First-principles data

crystal & system & method & remark & first-neighbour distance of the Ti atom [Å] \\
\hline
interstitially incorporated Ti in amorphous HfO$_2$ & in the +4 charge state, mean over the most stable site of each cell & DFT-r2SCAN & this method missed its lab check; a learned potential made the glass & 1.80 \\
interstitially incorporated Ti in amorphous HfSiO$_4$ & in the +1 charge state, mean over the most stable site of each cell & DFT-r2SCAN & this method missed its lab check; a learned potential made the glass; charge or spin leaves the guest in some cells & 2.01 \\